According to a mean-field microkinetic model on r2SCAN+rVV10//rev-vdW-DF2 (worse than guessing on published processes), thermal ALD of CuAl2 on Al/Cu-terminated θ-CuAl2(101) from [Cu(Me-amd)]2, then Al(N(CH3)2)3, then H2 (doses: 10 Pa for 2 s then 100 Pa for 10 s then 100 Pa for 10 s, with 5 s purges, Me-amd: N,N'-dimethylacetamidinate) (remark: this model missed its lab check; growth from the precursor alone may be false; the precursor already loosens a ligand as it lands; the model has no sink for the precursor's carbon, so any that stays limits growth; saturation is unsure, as dense layers rebuild the surface; no growth of CuAl2, with solid AlN favoured; that may be false, as this functional puts deposition too far uphill; the co-reactant alone keeps depositing its own metal; a gap in growth may be false, as a full layer can jam in the model) has a net Al atom uptake per ALD cycle at 300 °C of 0.00 atoms/nm² and a net Cu atom uptake per ALD cycle at 300 °C of 0.00 atoms/nm².
At the level of a mean-field microkinetic model on rev-vdW-DF2 (worse than guessing on published processes), thermal ALD of RuAl on Al-terminated RuAl(100) from RuCp2, then Al(CH3)3, then H2 (doses: 10 Pa for 2 s then 100 Pa for 10 s then 100 Pa for 10 s, with 5 s purges) (remark: this model missed its lab check; the model has no sink for the precursor's carbon, so any that stays limits growth; no growth of RuAl, with solid C favoured; that may be false, as this functional puts deposition too far uphill) shows a net Al atom uptake per ALD cycle at 300 °C of 0.037 atoms/nm² and a net Ru atom uptake per ALD cycle at 300 °C of 0.010 atoms/nm².
According to a mean-field microkinetic model on rev-vdW-DF2 (worse than guessing on published processes), thermal ALD of CuAl on Al/Cu-terminated η2-CuAl(001) (axes b < c < a) from [Cu(Me-amd)]2, then Al(CH3)2Cl, then H2 (doses: 10 Pa for 2 s then 100 Pa for 10 s then 100 Pa for 10 s, with 5 s purges, Me-amd: N,N'-dimethylacetamidinate) (remark: this model missed its lab check; growth from the precursor alone may be false; the precursor already loosens a ligand as it lands; the model has no sink for the precursor's carbon, so any that stays limits growth; saturation is unsure, as dense layers rebuild the surface; self-limited growth, off the film's composition, with solid C favoured; growth that counts as self-limited may still rise with the dose) has a net Al atom uptake per ALD cycle at 300 °C of 1.1 atoms/nm² and a net Cu atom uptake per ALD cycle at 300 °C of 3.2 atoms/nm².
According to a mean-field microkinetic model on RPBE//rev-vdW-DF2 (worse than guessing on published processes), Ni$_2$Al$_3$ deposition by thermal ALD with successive exposures of aluminum-terminated Ni$_2$Al$_3$(10$\bar{1}$1) to Ni[MeC(NMe)2]2, Al(CH$_3$)$_2$Cl and H$_2$ (doses: 10 Pa for 2 s then 100 Pa for 10 s then 100 Pa for 10 s, with 5 s purges, Me-amd: N,N'-dimethylacetamidinate) (remark: this model missed its lab check; growth from the precursor alone may be false; the precursor already loosens a ligand as it lands; the model has no sink for the precursor's carbon, so any that stays limits growth; saturation is unsure, as dense layers rebuild the surface; the cycles deposit an excess of the co-reactant's metal, with solid AlN favoured; the co-reactant alone keeps depositing its own metal; not yet steady) has a net Al atom uptake per ALD cycle at 300 °C of 1.7 atoms/nm² and a net Ni atom uptake per ALD cycle at 300 °C of 0.025 atoms/nm².
At the level of a mean-field microkinetic model on rev-vdW-DF2 (worse than guessing on published processes), thermal ALD of TiAl on Al-terminated γ-TiAl(110) from TiI4, then Al(CH3CH(CH2)CH3)3 (doses: 10 Pa for 2 s then 100 Pa for 10 s, with 5 s purges) (remark: this model missed its lab check; saturation is unsure, as dense layers rebuild the surface; growth, off the film's composition, with solid TiH2 favoured; the co-reactant alone keeps depositing its own metal) shows a net Al atom uptake per ALD cycle at 200 °C of 10 atoms/nm² and a net Ti atom uptake per ALD cycle at 200 °C of 3.5 atoms/nm².